Compound, Symmetry, Functional, Result
SrGa₂Te₂Se₂, No. 66, r2SCAN+rVV10, Ga 4s orbital occupancy per atom 1.1; normalized first moment of the occupied Ga 4s projected density of states about the VBM -6.61 eV; Ga 4p orbital occupancy per atom 1.8; Te 5s orbital occupancy per atom 1.7; normalized first moment of the occupied Te 5s projected density of states about the VBM -10.42 eV; Te 5p orbital occupancy per atom 4.5
La₃RhAu, No. 63, r²SCAN, "ε′(633 nm) -7.4; optical dielectric constant (imaginary part, 633 nm) 13"
C₁₄H₁₆N₂S₄, No. 15, r2SCAN+rVV10, elastic constant C11 22.9 GPa; elastic constant C12 8.5 GPa; elastic constant C13 9.2 GPa; elastic constant C22 17.5 GPa; elastic constant C23 7.9 GPa; elastic constant C33 19.1 GPa
BiMnPaO6, P312, r2SCAN+U, ΔHf -2.4 eV/atom
SrZnF₆, No. 2, r²SCAN, hole mass mh at 6 degrees from [01−1] 1.4 m₀; hole effective mass at 27° from the a axis 4.5 m₀; hole mass mh at 12 degrees from [1−1−1] 18 m₀
Tl₂Nb₆VCl₁₈, No. 148, r2SCAN+U, "ratio of bulk modulus to shear modulus 1.69; longitudinal wave velocity 3.62 km/s; transverse sound velocity 2.08 km/s; mean sound velocity vm 2.31 km/s; Debye temperature TD 242 K; κL,min 0.54 W/(m·K)"
LaPd₂SnP, No. 129, r²SCAN, "perceptual lightness L* 74; a* coordinate in CIELAB color space -3; CIELAB b* (+ yellow, − blue) 5; C* (CIELAB color) 6"
LaY₇Sc₂, No. 71, r²SCAN, Sc 3d orbital occupancy per atom 1.7; band center ε_3d − EF of occupied Sc states -0.68 eV
La₅IrAu₂, No. 55, r²SCAN, Fermi-level DOS including spin-orbit effects 0.99 per eV per atom
Magnéli phase W₁₀O₂₉, -, r2SCAN+U, average Bader charge of W 3.21 e; average Bader charge of O -1.11 e
PrB4, P4/mbm, r²SCAN, reflectivity (450 nm) 32 %; reflectivity (550 nm) 31 %; reflectivity (633 nm) 40 %; reflectivity (650 nm) 41 %
ordered Hg₀.₅Zn₀.₅Te, No. 26, r2SCAN+rVV10, Te 5p orbital occupancy per atom 4.9; normalized first moment of the occupied Te 5p projected density of states about the VBM -2.56 eV
V2RuIr, Immm, r²SCAN, Ru quadrupolar coupling magnitude 21.5 MHz; highest ν_NQR(Ru) 5.98 MHz
Nb₄CoRh₅, No. 2, r²SCAN, average Bader volume per Nb atom 13.2 Å3; average Bader volume per Co atom 12.9 Å3; average Bader volume per Rh atom 16.8 Å3
NaAlOSe, Pmc21, r²SCAN, ΔHf -2.0 eV/atom
LaYScMg, F-43m, r²SCAN, reflectivity (450 nm) 59 %; reflectivity (550 nm) 55 %; reflectivity (633 nm) 59 %; reflectivity (650 nm) 58 %
ThSn2, Cmcm, r²SCAN, average Bader charge of Th 1.51 e; average Bader charge of Sn -0.75 e
MgGaRhO4, P4122, r²SCAN, Ga quadrupolar coupling magnitude 6.93 MHz; highest ν_NQR(Ga) 3.53 MHz; Vzz at the Rh nucleus 0.61 ×10²¹ V/m²; EFG asymmetry parameter η at the Rh site 0.99
Ti₂CrIr₂AgAl₂, No. 115, r²SCAN, Vzz at the Ti nucleus -0.50 ×10²¹ V/m²; EFG asymmetry parameter η at the Ti site 0.36; Ti quadrupolar coupling magnitude 2.96 MHz; highest ν_NQR(Ti) 0.626 MHz; Vzz at the Cr nucleus 0.41 ×10²¹ V/m²; EFG asymmetry parameter η at the Cr site 0.00
FeNiRh₄, No. 47, r²SCAN, average Bader volume per Fe atom 10.2 Å3; average Bader volume per Ni atom 10.5 Å3; average Bader volume per Rh atom 14.5 Å3
PbPu(AsO4)2, C2/m, r²SCAN, Pu 5f orbital occupancy per atom 4.8; normalized first moment of the occupied Pu 5f projected density of states about the VBM -0.96 eV; As 4s orbital occupancy per atom 0.5; normalized first moment of the occupied As 4s projected density of states about the VBM -8.93 eV; As 4p orbital occupancy per atom 1.2; normalized first moment of the occupied As 4p projected density of states about the VBM -5.29 eV
CuInSnSe₄, No. 82, r2SCAN+rVV10, energy separation between the two highest valence bands 0.00 eV
VCr4Al, P4/mmm, r²SCAN, N(EF) 0.51 per eV per atom
Ca₃Ag₄Zn₄, No. 12, r²SCAN, "ε′(633 nm) -15; optical dielectric constant (imaginary part, 633 nm) 7.9"
ordered CaI₁.₅Cl₀.₅, No. 12, r2SCAN+rVV10, in-plane electron mass 0.67 m₀; conduction-band density-of-states effective mass 1.2 m₀; NC (300 K) 3.3e+19 cm⁻³; energy difference between the first and second conduction bands 0.18 eV; hole mass 2.3 m₀; hole mass mh along the layers 2.5 m₀
MnS₂, No. 186, HSE06, calculated minimum direct energy gap 0.94 eV
Li7UO6, R3, r2SCAN+U, splitting between the top valence band and the next same-spin band 1.41 eV; energy offset to the valence-band maximum of the other spin channel 1.37 eV
SrPtGe, I41md, r²SCAN, N(EF) 0.37 per eV per atom
Tb2Mn3Cu9P7, P-6, r²SCAN, interband imaginary permittivity ε″ at 0.5 eV 14; interband imaginary permittivity ε″ at 0.75 eV 12; interband imaginary permittivity ε″ at 1 eV 17; interband imaginary permittivity ε″ at 1.25 eV 21; interband imaginary permittivity ε″ at 1.5 eV 24; interband imaginary permittivity ε″ at 2 eV 21
KLiFe₂Cl₈, No. 12, HSE06, calculated minimum direct energy gap 3.60 eV
Ba3In2PaO9, P-3m1, r²SCAN, calculated energy gap 0.0 eV
AlP3, R-3m, r²SCAN, interband imaginary permittivity ε″ at 3 eV 22; interband imaginary permittivity ε″ at 5 eV 19